the aqueous equilibrium [Co(H2O)6]²⁺ + C2H3N3 ⇌ [Co(C2H3N3)(H2O)5]²⁺ + H2O, ligand, in any protonation state: 1,2,3-triazole by PBE0-D3(BJ)/SMD//B3LYP-D4 with 12 explicit outer waters (remark: the same calculation in ωB97M-V/SMD missed its lab check; the method's mean absolute error on like measurements is 2.2 log units) → log10 of the stability constant at 25 °C 2.0
formation of [Cu(C2H4N4)(OH)(H2O)3]⁺ from [Cu(H2O)6]²⁺ and C2H3N4⁻ with release of 2 H2O in aqueous solution, ligand, in any protonation state: 3-amino-1,2,4-triazole by ωB97M-V/C-PCM//B3LYP-D4 with no outer waters (remark: the same calculation in ωB97M-V/SMD missed its lab check) → log10 of the stability constant at 25 °C 19.3
formation of [Pb(H3SiO4)(H2O)3]⁺ from [Pb(H2O)6]²⁺ and H3SiO4⁻ with release of 3 H2O in aqueous solution, ligand, in any protonation state: silicate by ωB97M-V/C-PCM//B3LYP-D4 with no outer waters (remark: the same calculation in ωB97M-V/SMD missed its lab check) → log10 of the stability constant at 25 °C 18.1
[Ga(H2O)6]^3+ + C3H2O4^2- = [Ga(C3H2O4)(H2O)4]^+ + 2 H2O (aqueous), ligand, in any protonation state: malonate by PBE0-D3(BJ)/SMD//B3LYP-D4 with no outer waters (remark: the same calculation in ωB97M-V/SMD missed its lab check; the method's mean absolute error on like measurements is 8.8 log units) → log10 of the stability constant at 25 °C 25.2
the aqueous equilibrium [Fe(C2H5NO2)(OH)(H2O)4]²⁺ + C2H4NO2⁻ ⇌ [Fe(C2H4NO2)2(H2O)2]⁺ + 3 H2O, ligand, in any protonation state: glycinate by LC-ωPBE-D3(BJ)/SMD//B3LYP-D4 with no outer waters (remark: the same calculation in ωB97M-V/SMD missed its lab check; the method's mean absolute error on like measurements is 8.8 log units) → log10 of the stability constant at 25 °C 18.5
aqueous complexation reaction [In(H2O)6]³⁺ + F⁻ = [InF(H2O)5]²⁺ + H2O by ωB97M-V/SMD//B3LYP-D4 with 12 explicit outer waters plus a DLPNO-CCSD(T) correction found without them (remark: the same calculation in ωB97M-V/SMD missed its lab check; the method's mean absolute error on like measurements is 2.3 log units) → log10 of the stability constant at 25 °C 7.2
the aqueous equilibrium [In(H2O)6]³⁺ + C6H15NO3 ⇌ [In(C6H15NO3)(H2O)3]³⁺ + 3 H2O, ligand, in any protonation state: triethanolamine by ωB97M-V/SMD//B3LYP-D4 with 12 explicit outer waters (remark: this method missed its lab check; the method's mean absolute error on like measurements is 1.8 log units) → log10 of the stability constant at 25 °C 7.4, standard molar Gibbs energy of reaction at 25 °C -42.0 kJ/mol
aqueous equilibrium [Ga(H2O)6]³⁺ + C2H4O7P2⁴⁻ ⇌ [Ga(C2H5O7P2)(OH)(H2O)2]⁻ + 3 H2O, ligand, in any protonation state: 1-hydroxyethane-1,1-diphosphonate by PBE0-D3(BJ)/SMD//B3LYP-D4 with no outer waters (remark: the same calculation in ωB97M-V/SMD missed its lab check; the method's mean absolute error on like measurements is 8.8 log units) → log10 of the stability constant at 25 °C 54.5
aqueous equilibrium [HfCl(H2O)7]³⁺ + Cl⁻ ⇌ [HfCl2(H2O)5]²⁺ + 2 H2O by r2SCAN-D4/SMD//B3LYP-D4 with no outer waters (remark: the same calculation in ωB97M-V/SMD missed its lab check; the method's mean absolute error on like measurements is 8.8 log units) → log10 of the stability constant at 25 °C 8.9
displacement of 2 H2O from [Sn(NH3)3(H2O)2]²⁺(aq) by NH3(aq) to form [Sn(NH3)4]²⁺(aq) by LC-ωPBE-D3(BJ)/SMD//B3LYP-D4 with no outer waters (remark: the same calculation in ωB97M-V/SMD missed its lab check; the method's mean absolute error on like measurements is 8.8 log units) → log10 of the stability constant at 25 °C 3.6
[La(H2O)9]^3+ + C2H6O7P2^2- = [La(C2H6O7P2)(H2O)6]^+ + 3 H2O (aqueous), ligand, in any protonation state: 1-hydroxyethane-1,1-diphosphonate by LC-ωPBE-D3(BJ)/SMD//B3LYP-D4 with no outer waters (remark: the same calculation in ωB97M-V/SMD missed its lab check; the method's mean absolute error on like measurements is 8.8 log units) → log10 of the stability constant at 25 °C 15.6
the aqueous equilibrium [Cu(H2O)6]²⁺ + C2H2N3⁻ ⇌ [Cu(C2H2N3)(H2O)5]⁺ + H2O, ligand, in any protonation state: 1,2,4-triazole by ωB97M-V/SMD//B3LYP-D4 with no outer waters (remark: this method missed its lab check; the method's mean absolute error on like measurements is 8.1 log units) → log10 of the stability constant at 25 °C 12.8, standard molar Gibbs energy of reaction at 25 °C -72.9 kJ/mol